Simulation summary

hafnium titanium zirconium aluminum oxide glass (Hf0.59Ti0.2Zr0.11Al0.1O1.95)
functional: r2SCAN with HSE06's shift
remark: a learned potential made the glass
theoretical E_Tauc: 4.30 eV
optical constant n at 633 nm: 2.176

S-Ge-Se-Sb glass (27 at.% Ge, 25 at.% Se and 20 at.% Sb, balance S)
functional: r2SCAN+rVV10
remark: a learned potential made the glass
density ρ: 4.377 g/cc
elastic modulus (E): 24.5 GPa
mean coordination number ⟨r⟩: 2.76
avg. bond length: 2.465 Å
formation energy relative to the pure elements: -0.162 eV/atom

tantalum niobium hafnium oxide glass (Ta0.53Nb0.39Hf0.08O2.46)
functional: r2SCAN+rVV10
remark: a learned potential made the glass
density ρ: 6.034 g/cc
elastic modulus (E): 81.7 GPa
average number of nearest neighbors per cation: 5.61
avg. bond length: 1.967 Å
formation energy relative to the pure elements: -3.00 eV/atom

silicon aluminum boron oxide glass (Si0.72Al0.19B0.09O1.86)
functional: DFT (r2SCAN)
remark: a learned potential made the glass
static dielectric constant: 4.24

amorphous Si39Al36P25 oxide
functional: DFT (r2SCAN)
remark: a learned potential made the glass
static dielectric constant: 4.55

SiBaON glass (29 at.% Si, 9.7 at.% Ba, 48.4 at.% O and 12.9 at.% N)
functional: r2SCAN with HSE06's shift
remark: a learned potential made the glass
theoretical E_Tauc: 5.27 eV
optical constant n at 633 nm: 1.675

amorphous Zr53Mg47 oxynitride with 46% N
functional: r2SCAN+rVV10
remark: a learned potential made the glass
density ρ: 4.459 g/cc
elastic modulus (E): 129 GPa
average number of nearest neighbors per cation: 5.03
avg. bond length: 2.108 Å
formation energy relative to the pure elements: -2.37 eV/atom

aluminum strontium hafnium silicon oxide glass (Al0.64Sr0.22Hf0.07Si0.07O1.46)
functional: r2SCAN+rVV10
remark: a learned potential made the glass
density ρ: 3.864 g/cc
elastic modulus (E): 99.3 GPa
average number of nearest neighbors per cation: 5.04
avg. bond length: 2.065 Å
formation energy relative to the pure elements: -3.29 eV/atom

amorphous Si46Sr27Zr20Al7 oxide
functional: r2SCAN with HSE06's shift
remark: a learned potential made the glass
theoretical E_Tauc: 5.66 eV
optical constant n at 633 nm: 1.701

indium germanium gallium oxide glass (In0.53Ge0.28Ga0.19O1.64)
functional: r2SCAN+rVV10
remark: a learned potential made the glass
density ρ: 5.883 g/cc
elastic modulus (E): 99.0 GPa
average number of nearest neighbors per cation: 5.14
avg. bond length: 2.027 Å
formation energy relative to the pure elements: -1.81 eV/atom

amorphous Si68Ba16Al10P6 oxide
functional: DFT (r2SCAN)
remark: a learned potential made the glass
static dielectric constant: 5.97

amorphous Sb32Ga17Te51
functional: r2SCAN with HSE06's shift
remark: a learned potential made the glass; this method failed a lab check: Tauc gap, between like materials
theoretical E_Tauc: 0.738 eV

silicon aluminum boron oxide glass (Si0.39Al0.32B0.29O1.695)
functional: r2SCAN+rVV10
remark: a learned potential made the glass
density ρ: 2.391 g/cc
elastic modulus (E): 66.9 GPa
average number of nearest neighbors per cation: 3.82
avg. bond length: 1.620 Å
formation energy relative to the pure elements: -2.88 eV/atom

SiAlBON glass (17.6 at.% Si, 14.4 at.% Al, 7 at.% B, 48.2 at.% O and 12.8 at.% N)
functional: r2SCAN with HSE06's shift
remark: a learned potential made the glass
theoretical E_Tauc: 5.57 eV
optical constant n at 633 nm: 1.647

amorphous Bi70Te30 oxide
functional: r2SCAN+rVV10
remark: a learned potential made the glass
density ρ: 7.646 g/cc
elastic modulus (E): 40.5 GPa
average number of nearest neighbors per cation: 4.99
avg. bond length: 2.229 Å
formation energy relative to the pure elements: -1.26 eV/atom

Ta-Ge-O glass (cation ratio Ta:Ge = 85:15)
functional: DFT (r2SCAN)
remark: a learned potential made the glass
static dielectric constant: 16.2